Calculations on yttrium aluminum carbide (YAlC) (space group Cmcm) with r2SCAN+rVV10 yield a 11 component of the elastic stiffness tensor in Voigt notation of 289 GPa, a 12 component of the elastic stiffness tensor in Voigt notation of 72.3 GPa, a 13 component of the elastic stiffness tensor in Voigt notation of 50.4 GPa, a 22 component of the elastic stiffness tensor in Voigt notation of 175 GPa, a 23 component of the elastic stiffness tensor in Voigt notation of 20.0 GPa and a 33 component of the elastic stiffness tensor in Voigt notation of 263 GPa.
With r2SCAN+rVV10, we obtain for lanthanum telluride (La2Te5) (space group Cmcm) a 11 component of the elastic stiffness tensor in Voigt notation of 96.4 GPa, a 12 component of the elastic stiffness tensor in Voigt notation of 18.1 GPa, a 13 component of the elastic stiffness tensor in Voigt notation of 56.2 GPa, a 22 component of the elastic stiffness tensor in Voigt notation of 65.2 GPa, a 23 component of the elastic stiffness tensor in Voigt notation of 18.0 GPa and a 33 component of the elastic stiffness tensor in Voigt notation of 96.6 GPa.
Calculations on Mn2CoPt (space group P4/mmm) with r2SCAN meta-GGA yield a 11 component of the elastic stiffness tensor in Voigt notation of 276 GPa, a 12 component of the elastic stiffness tensor in Voigt notation of 143 GPa, a 13 component of the elastic stiffness tensor in Voigt notation of 145 GPa, a 33 component of the elastic stiffness tensor in Voigt notation of 262 GPa, a 44 component of the elastic stiffness tensor in Voigt notation of 125 GPa and a 66 component of the elastic stiffness tensor in Voigt notation of 117 GPa.
With r2SCAN meta-GGA, we obtain for HgAl2S4 (space group I-4) a 16 component of the elastic stiffness tensor in Voigt notation of 1.5 GPa.
With r2SCAN+rVV10, we obtain for C14H20CoN18S2 (space group P-1) a 45 component of the elastic stiffness tensor in Voigt notation of -2.8 GPa, a 46 component of the elastic stiffness tensor in Voigt notation of -0.8 GPa and a 56 component of the elastic stiffness tensor in Voigt notation of 1.5 GPa.
Calculations on ZnAl intermetallic (space group R-3m) with r2SCAN meta-GGA yield a 11 component of the elastic stiffness tensor in Voigt notation of 126 GPa, a 12 component of the elastic stiffness tensor in Voigt notation of 63.9 GPa, a 13 component of the elastic stiffness tensor in Voigt notation of 75.4 GPa, a 33 component of the elastic stiffness tensor in Voigt notation of 132 GPa, a 44 component of the elastic stiffness tensor in Voigt notation of 40.1 GPa and a 14 component of the elastic stiffness tensor in Voigt notation of -19.5 GPa.
Calculations on VSbSe3 (space group Pnma) with r2SCAN+rVV10 yield a 11 component of the elastic stiffness tensor in Voigt notation of 50.3 GPa, a 12 component of the elastic stiffness tensor in Voigt notation of 27.5 GPa, a 13 component of the elastic stiffness tensor in Voigt notation of 21.5 GPa, a 22 component of the elastic stiffness tensor in Voigt notation of 109 GPa, a 23 component of the elastic stiffness tensor in Voigt notation of 20.5 GPa and a 33 component of the elastic stiffness tensor in Voigt notation of 43.5 GPa.
Calculations on BaSrAuSi3 (space group Fmmm) with r2SCAN meta-GGA yield a 44 component of the elastic stiffness tensor in Voigt notation of 31.7 GPa, a 55 component of the elastic stiffness tensor in Voigt notation of 62.6 GPa and a 66 component of the elastic stiffness tensor in Voigt notation of 39.5 GPa.
With r2SCAN+rVV10, we obtain for Sn(BF4)2 (space group C2/m) a 46 component of the elastic stiffness tensor in Voigt notation of -4.8 GPa.
With r2SCAN+rVV10, we obtain for C24H32CuN4O6 (space group P-1) a 24 component of the elastic stiffness tensor in Voigt notation of -14.8 GPa, a 25 component of the elastic stiffness tensor in Voigt notation of -4.3 GPa, a 26 component of the elastic stiffness tensor in Voigt notation of 4.1 GPa, a 34 component of the elastic stiffness tensor in Voigt notation of -2.2 GPa, a 35 component of the elastic stiffness tensor in Voigt notation of -0.7 GPa and a 36 component of the elastic stiffness tensor in Voigt notation of 0.9 GPa.
Calculations on calcium aluminum nitride (Ca3Al2N4) (space group P212121) with r2SCAN meta-GGA yield a 44 component of the elastic stiffness tensor in Voigt notation of 73.6 GPa, a 55 component of the elastic stiffness tensor in Voigt notation of 94.7 GPa and a 66 component of the elastic stiffness tensor in Voigt notation of 67.2 GPa.
With r2SCAN meta-GGA, we obtain for Ti2NbPt3 intermetallic (space group Imma) a 44 component of the elastic stiffness tensor in Voigt notation of 126 GPa, a 55 component of the elastic stiffness tensor in Voigt notation of 155 GPa and a 66 component of the elastic stiffness tensor in Voigt notation of 126 GPa.
With r2SCAN+rVV10, we obtain for palladium indium telluride (PdInTe4) (space group C2/m) a 11 component of the elastic stiffness tensor in Voigt notation of 96.9 GPa, a 12 component of the elastic stiffness tensor in Voigt notation of 29.0 GPa, a 13 component of the elastic stiffness tensor in Voigt notation of 49.1 GPa, a 22 component of the elastic stiffness tensor in Voigt notation of 102 GPa, a 23 component of the elastic stiffness tensor in Voigt notation of 41.7 GPa and a 33 component of the elastic stiffness tensor in Voigt notation of 62.4 GPa.
Calculations on K2TiF5 (space group Pnma) with r2SCAN+U yield a 44 component of the elastic stiffness tensor in Voigt notation of 13.5 GPa, a 55 component of the elastic stiffness tensor in Voigt notation of 20.3 GPa and a 66 component of the elastic stiffness tensor in Voigt notation of 16.5 GPa.
With r2SCAN+rVV10, we obtain for C4HBr2NO2 (space group P21/c) a 46 component of the elastic stiffness tensor in Voigt notation of 6.7 GPa.
Calculations on Sc2Mn2Sn2C (space group C2/m) with r2SCAN meta-GGA yield a 11 component of the elastic stiffness tensor in Voigt notation of 109 GPa, a 12 component of the elastic stiffness tensor in Voigt notation of 52.0 GPa, a 13 component of the elastic stiffness tensor in Voigt notation of 40.8 GPa, a 22 component of the elastic stiffness tensor in Voigt notation of 153 GPa, a 23 component of the elastic stiffness tensor in Voigt notation of 64.4 GPa and a 33 component of the elastic stiffness tensor in Voigt notation of 157 GPa.
Calculations on W2Co3Ir3 (space group Pm) with r2SCAN meta-GGA yield a 11 component of the elastic stiffness tensor in Voigt notation of 522 GPa, a 12 component of the elastic stiffness tensor in Voigt notation of 162 GPa, a 13 component of the elastic stiffness tensor in Voigt notation of 196 GPa, a 22 component of the elastic stiffness tensor in Voigt notation of 553 GPa, a 23 component of the elastic stiffness tensor in Voigt notation of 163 GPa and a 33 component of the elastic stiffness tensor in Voigt notation of 528 GPa.
With r2SCAN+rVV10, we obtain for Cs2GeCl6 (space group Fm-3m) a 11 component of the elastic stiffness tensor in Voigt notation of 23.3 GPa, a 12 component of the elastic stiffness tensor in Voigt notation of 11.8 GPa and a 44 component of the elastic stiffness tensor in Voigt notation of 10.6 GPa.
With r2SCAN meta-GGA, we obtain for Ni2Sn3 intermetallic (space group P63/mmc) a 11 component of the elastic stiffness tensor in Voigt notation of 169 GPa, a 12 component of the elastic stiffness tensor in Voigt notation of 86.0 GPa, a 13 component of the elastic stiffness tensor in Voigt notation of 68.2 GPa, a 33 component of the elastic stiffness tensor in Voigt notation of 184 GPa and a 44 component of the elastic stiffness tensor in Voigt notation of 65.4 GPa.
With r2SCAN meta-GGA, we obtain for Nb9O21(PO4) (space group C2) a 44 component of the elastic stiffness tensor in Voigt notation of 53.1 GPa, a 55 component of the elastic stiffness tensor in Voigt notation of 100 GPa, a 66 component of the elastic stiffness tensor in Voigt notation of 53.2 GPa, a 15 component of the elastic stiffness tensor in Voigt notation of -61.8 GPa, a 25 component of the elastic stiffness tensor in Voigt notation of -0.2 GPa and a 35 component of the elastic stiffness tensor in Voigt notation of 61.0 GPa.
Calculations on Sr2CaBiO6 (space group P21/c) with r2SCAN meta-GGA yield a 44 component of the elastic stiffness tensor in Voigt notation of 43.7 GPa, a 55 component of the elastic stiffness tensor in Voigt notation of 37.6 GPa, a 66 component of the elastic stiffness tensor in Voigt notation of 47.8 GPa, a 15 component of the elastic stiffness tensor in Voigt notation of 1.5 GPa, a 25 component of the elastic stiffness tensor in Voigt notation of -5.9 GPa and a 35 component of the elastic stiffness tensor in Voigt notation of 7.5 GPa.
With r2SCAN meta-GGA, we obtain for RhCu2Zn4 intermetallic (space group Cmmm) a 44 component of the elastic stiffness tensor in Voigt notation of 35.3 GPa, a 55 component of the elastic stiffness tensor in Voigt notation of 54.6 GPa and a 66 component of the elastic stiffness tensor in Voigt notation of 77.9 GPa.
With r2SCAN+rVV10, we obtain for gallium bismuth arsenide (Ga2BiAs) (space group I-42d) a 11 component of the elastic stiffness tensor in Voigt notation of 89.9 GPa, a 12 component of the elastic stiffness tensor in Voigt notation of 40.4 GPa, a 13 component of the elastic stiffness tensor in Voigt notation of 41.8 GPa, a 33 component of the elastic stiffness tensor in Voigt notation of 88.0 GPa, a 44 component of the elastic stiffness tensor in Voigt notation of 45.3 GPa and a 66 component of the elastic stiffness tensor in Voigt notation of 43.7 GPa.
Calculations on Mg3ZrRh4 (space group P4/mmm) with r2SCAN meta-GGA yield a 11 component of the elastic stiffness tensor in Voigt notation of 241 GPa, a 12 component of the elastic stiffness tensor in Voigt notation of 89.8 GPa, a 13 component of the elastic stiffness tensor in Voigt notation of 98.9 GPa, a 33 component of the elastic stiffness tensor in Voigt notation of 221 GPa, a 44 component of the elastic stiffness tensor in Voigt notation of 74.9 GPa and a 66 component of the elastic stiffness tensor in Voigt notation of 68.0 GPa.